Within r²SCAN, hexagonal calcium silicofluoride (space group P6₃/m) is found to have a bulk modulus of 20 GPa. Within r²SCAN, monoclinic HfNiO₄ (space group P2/c) is found to have a bulk modulus of 206 GPa. monoclinic SbSc₆Se₃ (space group P2₁/m) was studied in r²SCAN, where its bulk modulus equals 70 GPa. trigonal KLa₂Te₃ (space group P3̄m1) was studied in r²SCAN, where its bulk modulus equals 33 GPa. Within r²SCAN, monoclinic Ge₅N₁₈Ti₁₀ (space group Cm) is found to have a bulk modulus of 113 GPa. Sr2CuAsTe (space group P63/mmc) was studied in r²SCAN, where its bulk modulus equals 49 GPa. Within r²SCAN, monoclinic Al₆Ga₅Li₁₁Mg₂O₂₄ (space group C2/m) is found to have a bulk modulus of 153 GPa. Within r²SCAN+rVV10, SmI3 (space group Cmcm) is found to have a bulk modulus of 21 GPa. cubic Ba₁₃O₁₆Ra₃ (space group Im3̄m) was studied in r²SCAN, where its bulk modulus equals 74 GPa. Within r²SCAN, triclinic CsO₃₂RbSb₂Te₆Zn₈ (space group P1̄) is found to have a bulk modulus of 94 GPa. tetragonal As₃Sc₇Se (space group P4/nmm) was studied in r²SCAN, where its bulk modulus equals 87 GPa. triclinic lithium dimolybdate (space group P1̄) was studied in r²SCAN+U+rVV10, where its bulk modulus equals 54 GPa. monoclinic BiLiMg₇O₁₆Sn₃ (space group P2) was studied in r²SCAN, where its bulk modulus equals 134 GPa. monoclinic Mg₂₂O₂₇Ti₆ (space group P2/m) was studied in r²SCAN, where its bulk modulus equals 174 GPa. Within r²SCAN, triclinic GdHf₆NbO₁₆ (space group P1) is found to have a bulk modulus of 161 GPa. monoclinic N₄O₄Ti₆Tl (space group P2₁/m) was studied in r²SCAN, where its bulk modulus equals 120 GPa.